First-principles data

We ran RPBE//rev-vdW-DF2 on the elementary step CH3C(O)O* + * → CH3CO* + O* on Ir(211) (remark: not checked against measurements) and found that its reaction energy (each species adsorbed separately) is 0.04 eV. When the reaction cyclo[C(CHC)CCCHCHCH]* → CCHCHCHC(C)CHC* on Ru(0001) is calculated with r2SCAN+rVV10//rev-vdW-DF2 (remark: not checked against measurements), the reaction energy (each species adsorbed separately) is -0.38 eV. We ran HSE06-D3(BJ)//r2SCAN+rVV10 on the reaction O-Hf(OMe)3* → O-HfH(OMe)2* + H2C=O (β-hydride elimination; following O-H* + Hf(OMe)4 → O-Hf(OMe)3* + MeOH; the grafted Hf is bonded to one O and one OH of the surface) on α-cristobalite SiO2(101) with 4.9 single Si-OH groups per nm² (1.63 nm² supercell) (remark: not checked against measurements) and found that its reaction energy (to the separated products) is 3.07 eV, its reaction energy (to the adsorbed products, before desorption) is 2.43 eV and its desorption energy of the gaseous product is 0.63 eV. When the reaction Ru(tmm)(CO)3 → Ru(tmm)(CO)2* + CO* (Ru(tmm)(CO)3 = tricarbonyl(trimethylenemethane)ruthenium) at a full inhibitor layer of acetylacetone (enol) (bound by Hacac → C5H7O2* + ½ H2; 3.3 per nm²) on pristine Mo(110) (surface cell area 1.54 nm²) is calculated with r2SCAN+rVV10 (remark: not checked against measurements), the reaction energy (from the separated reactants to the adsorbed products) is 0.27 eV. When the reaction RuHCl3* → RuCl3* + H* on Al-terminated RuAl(100) is calculated with rev-vdW-DF2 (remark: this method puts whole depositions too far uphill; a bond is so stretched that an adsorbate may be little more than its pieces), the reaction energy (each species adsorbed separately) is 0.80 eV. When the reaction Si-O + NH3 → Si-NH2 + H-O of one molecule with one Si-O bond in borophosphosilicate glass with three B and two P to 14 Si (modelled as Si28B6P4O75) (at one 1.63 Å bond picked for a low transition state, with the attacked Si bonded to 4 O, and the leaving O to 1 P and 1 Si at an angle of 151° to the bond) is calculated with r2SCAN on r2SCAN+rVV10 geometries (remark: the same calculation in r2SCAN+rVV10 missed its lab check on reaction energies; the glass is a bond-switching model), the reaction energy (from the free gas and the empty glass, negative if favourable) is 0.18 eV. We ran RPBE//rev-vdW-DF2 on the reaction Ti(CH3CH(CH3)OH)(CH3CH(CH3)O)2(NH2)* → Ti(CH3CH(CH3)O)2(NH2)* + CH3CH(CH3)OH* on N/Ti-terminated TiN(100) (remark: this method puts whole depositions too far uphill) and found that its reaction energy (each species adsorbed separately) is -0.10 eV. When the reaction Si-O + HBr → Si-Br + H-O of one molecule with one Si-O bond in porous organosilicate glass (SiCOH) with a CH3:Si ratio of 2:3 (Si27C18O45H54 model) (one representative site, d(Si–O) = 1.62 Å, ∠Si–O–Si = 141°, attacked Si bound to 3 O + 1 C, leaving O to 2 Si) is calculated with r2SCAN on r2SCAN+rVV10 geometries (remark: the same calculation in r2SCAN+rVV10 missed its lab check on reaction energies; the glass is a bond-switching model), the reaction energy (from the free gas and the empty glass, negative if favourable) is 0.60 eV. We ran r2SCAN+rVV10//rev-vdW-DF2 on cleavage of hydrogen from surface-bound SiHBr2, with SiBr2 and H both staying adsorbed, on C54-TiSi2(111) terminated by silicon (remark: not checked against measurements) and found that its reaction energy (each species adsorbed separately) is -0.14 eV. We ran r2SCAN+rVV10 on the reaction Hf-O + H2O → Hf-OH + H-O of one molecule with one Hf-O bond in amorphous HfSiO4 (lowest found in a search over such bonds) (remark: this method missed its lab check on reaction energies; a learned potential made the glass; the search is unsure in glasses with a metal; the attacked bond doesn't fully break) and found that its reaction energy (from the free gas and the empty glass, negative if favourable) is -1.78 eV. We ran r2SCAN+rVV10//rev-vdW-DF2 on Al(Me-amd)(C2H5)2* → Al(Me-amd)(C2H5)* + C2H5* on the Al/Rh-terminated RhAl(110) surface (Me-amd: N,N'-dimethylacetamidinate) (remark: this method puts whole depositions too far uphill) and found that its reaction energy (each species adsorbed separately) is -0.23 eV. When the reaction O-H* + Hf(NMe2)4 → O-Hf(NMe2)3* + HNMe2 (Hf(NMe2)4 = tetrakis(dimethylamido)hafnium) at a full inhibitor layer of pyridine (bound by pyridine + H* → C5H6N*; 1.4 per nm²), less one molecule per cell, on amorphous TiO2 with 4.1 OH per nm² (1.46 nm² cell) is calculated with r2SCAN+rVV10 (remark: not checked against measurements; one patch of a glass that a learned potential made), the reaction energy (from the separated reactants to the adsorbed products) is -3.45 eV and the reaction energy (from the separated reactants to the separated products) is -1.99 eV. We ran r2SCAN on r2SCAN+rVV10 geometries on the reaction Si-O + H2 → Si-H + H-O of one molecule with one Si-O bond in non-crystalline SiOCN with 11 atom % H (represented by Si40O40N18C10H14) (at one 1.66 Å bond picked for a low product, with the attacked Si bonded to 2 O, 1 N and 1 C, and the leaving O to 2 Si at an angle of 172° to the bond) (remark: the same calculation in r2SCAN+rVV10 missed its lab check on reaction energies; the glass is a bond-switching model) and found that its reaction energy (from the free gas and the empty glass, negative if favourable) is 0.11 eV. When the reaction O-H* + CoCp2 → O-Co(C5H5)* + CpH (first ligand exchange) on α-Al2O3(0001), hydroxylated, 15.3 bridging OH groups/nm² (1.37 nm² supercell) is calculated with RPBE//r2SCAN+rVV10 (remark: not checked against measurements; its electronic state is in doubt), the reaction energy (from the separated reactants to the separated products) is 1.34 eV and the reaction energy (from the separated reactants to the separated products, at the best site found) is 1.18 eV. When WO2(C2H4)Cl* dissociation into WO2Cl* and C2H4* on W(110) is calculated with r2SCAN+rVV10//rev-vdW-DF2 (remark: this method puts whole depositions too far uphill), the reaction energy (each species adsorbed separately) is -0.32 eV. We ran optB88-vdW//rev-vdW-DF2 on the reaction AlH2(Me-amd)* → AlH2* + Me-amd* on Al-terminated θ-CuAl2(001) (Me-amd: N,N'-dimethylacetamidinate) (remark: this method puts whole depositions too far uphill) and found that its reaction energy (each species adsorbed separately) is 0.11 eV.